Simulation summary

| Formula | Space group | Functional | Result | experiment |
|---|---|---|---|---|
| intermetallic TmPt4In | F-43m, no. 216 | DFT-PBE | calculated density 15.99 g/cm3; formation energy with respect to competing phases 91 meV per atom; density of states at the Fermi level 0.63 per eV per atom | - |
| BaLu2O4 | P2/c | DFT (r2SCAN) | calculated density 7.50 g/cm3; atomisation energy per atom 6.66 eV/atom | - |
| alpha-PbO2-type SnO2 | Pbcn | DFT-PBE | calculated density 6.76 g/cm3; formation energy with respect to competing phases 18 meV per atom; atomisation energy per atom 4.73 eV/atom | SnO2 (P42/mnm): cohesive energy = 1381.1 kJ/mol (standard enthalpy of atomisation at 298 K); SnO2 (phase not stated): density = 6950 kg/m³, or 6.95 g/cm³ (tetragonal) |
| PdPtBr4 | P-1 | DFT (r2SCAN) | calculated density 6.04 g/cm3; formation energy with respect to competing phases 10 meV per atom; atomisation energy per atom 2.88 eV/atom | - |
| TlOCl | P4/nmm, no. 129 | optB86b-vdW | calculated density 8.12 g/cm3; formation energy with respect to competing phases 75 meV per atom; density of states at the Fermi level 0.12 per eV per atom | - |
| GaI (gallium iodide) | Cmcm, no. 63 | DFT (r2SCAN) | calculated density 4.87 g/cm3; formation energy with respect to competing phases 102 meV per atom; atomisation energy per atom 2.35 eV/atom | - |
| K2Cu2TiS4 (potassium copper titanium sulfide) | C222, no. 21 | r2SCAN+rVV10 | calculated density 3.30 g/cm3; atomisation energy per atom 4.28 eV/atom | - |
| intermetallic MoFe6Al | P4/mmm, no. 123 | DFT (r2SCAN) | calculated density 7.68 g/cm3; formation energy with respect to competing phases 113 meV per atom; atomisation energy per atom 4.65 eV/atom; density of states at the Fermi level 0.73 per eV per atom | - |